DFT results

Crystal; Method; r(V–Cl) of the reacting bond in the first reactant [angstrom]; V–Cl Mayer bond order in the first reactant (reacting bond); Hirshfeld charge of V in the first reactant [e]; Second reactant's reacting Al–N bond length [angstrom]; Mayer's bond order for the reacting aluminum-nitrogen bond in the second-listed reactant; Hirshfeld (stockholder) charge of aluminum in the second reactant [e]
gas-phase ligand exchange VOCl3 + Al(N(CH3)2)3 → VO(N(CH3)2)Cl2 + Al(N(CH3)2)2Cl; ωB97X-D3(BJ); 2.12; 1.12; 0.45; 1.78; 1.11; 0.58